Calculated properties

- CdPbSb2 (I-42d): HISS+SOC calculated energy gap 0.00 eV